BaRh2P2 (I4/mmm) | r²SCAN | ρ_calc: 6.78 g/cc | formation energy with respect to competing phases: -95 meV per atom | cohesive energy: 5.04 eV/atom | DOS(EF): 0.65 per eV per atom
LiCuMnS2 (P4222) | r²SCAN | total magnetic moment per atom: 0.00 μB/atom
RbYS2 (R-3m) | DD-r2SCANH with spin-orbit coupling | energy by which the lowest direct gap exceeds the band gap with the DD-r2SCANH functional: 0.75 eV
Sc6Tl2B (P-3m1) | r²SCAN | heat of formation: -0.36 eV/atom
LiCrTiO4 (Imma), element: Li | r2SCAN+U | maximum strain on full Li insertion: 1.3 % | average lithium insertion voltage: 1.33 V | specific capacity Q at full Li insertion: 151 mAh/g
Li5Mg4Hg (C2/m) | r²SCAN | heat of formation: -0.14 eV/atom
CsBaNb2Se6 (P-6m2) | r2SCAN+rVV10 | total magnetic moment per atom: 0.00 μB/atom
PbMgTi2O6 (R-3), no spin | r²SCAN | mean atomic volume: 13.5 Å^3/atom